First-principles data

optB88-vdW gives a film, in (112̄0) orientation, of PdSe (about 11 Å thick) a N(E) within ~0.2 eV of EF of 0.482 states/eV per atom.

HISS gives Ag₅Zr in P4/mmm a N(E) within ~0.2 eV of EF of 0.455 states/eV per atom.

r²SCAN+SOC gives the (101̄0) facet of Al₃Ru₆TaTi₂ in P3̄m1 (7.4 Å film) a N(E) within ~0.2 eV of EF of 0.682 states/eV per atom.

r2SCAN gives the (0 0 1) facet of Cr in Pm3̄n (12.9 Å film) a N(E) within ~0.2 eV of EF of 0.983 states/eV per atom.

r2SCAN gives the (0 0 1) facet of Nb₂Ti₅ in C2/c (8.0 Å film) a N(E) within ~0.2 eV of EF of 1.365 states/eV per atom.

HISS gives the (1 1 0) facet of InPd₂Mg₃ in P4/mmm (6.6 Å film) a N(E) within ~0.2 eV of EF of 0.248 states/eV per atom.

HSE06 predicts that the (101̄0) facet of WB₄ in P6₃/mmc (7.6 Å film) has a N(E) within ~0.2 eV of EF of 0.215 states/eV per atom.

HSE06 predicts that a film, in (100) orientation, of HfGeTe (about 10 Å thick) has a N(E) within ~0.2 eV of EF of 0.215 states/eV per atom.

rVV10 gives PuI₃ in Cmcm (remark: doubtful) a N(E) within ~0.2 eV of EF of 1.393 states/eV per atom and a spin polarisation near the Fermi level of 99.99 %.

optB88-vdW predicts that the (11-20) surface of FeNiGe in P63/mmc (8.0 Å film) (remark: not the ground state) has a N(E) within ~0.2 eV of EF of 0.969 states/eV per atom, a spin polarisation near the Fermi level of -56.57 % and a largest local spin magnetic moment μ_spin of 2.536 Bohr magnetons.

LDA predicts that RhMg₂ in Cmcm has a N(E) within ~0.2 eV of EF of 0.286 states/eV per atom.

HSE12s gives the (101̄0) facet of AlCu₄ in P3̄m1 (9.1 Å film) a N(E) within ~0.2 eV of EF of 0.257 states/eV per atom.

r²SCAN+rVV10 gives Mg2Si in P4/nmm a N(E) within ~0.2 eV of EF of 0.256 states/eV per atom.

PBEsol predicts that NiZr₂AsP in P6₃/mmc has a N(E) within ~0.2 eV of EF of 0.182 states/eV per atom, a polycrystalline shear modulus in the Voigt-Reuss-Hill approximation of 85.36 GPa, a Young's modulus E in the Hill approximation of 218.1 GPa, an elastic stiffness coefficient c11 of 287.0 GPa, an elastic stiffness coefficient c12 of 116.2 GPa and an elastic stiffness coefficient c13 of 122.6 GPa.

r2SCAN predicts that the (1 1 0) facet of ZnIr₂V in P4/mmm (5.9 Å film) (remark: doubtful) has a N(E) within ~0.2 eV of EF of 0.839 states/eV per atom.

PBEsol gives the (100) surface of Pd5Au in C2/m (6.8 Å film) a N(E) within ~0.2 eV of EF of 2.081 states/eV per atom.